DFT results

ruthenium (Ru) (No. 194), interstitial O paired with Cl sitting off-centre in the Ru vacancy, 96-site supercell, pair separation 4.22 Å, 1 common host neighbor, Cl coordinated by 4 Ru and O by 4 Ru | PBEsol on rescaled r2SCAN geometries (remark: not checked against measurements; may include binding to the vacancy beside Cl; the interaction reaches far, so further shells and periodic images may matter) | pair binding energy (positive when binding is favorable): 0.317 eV